W6Mo3Cr3C7N5 (No. 1) by vdW-DF2 (remark: doubtful: it includes the strain energy of another functional's geometry) → excess enthalpy over a mechanical mixture of P-62m W2MoCrN4 and P-62m W2MoCrC4 -44.35 meV atom⁻¹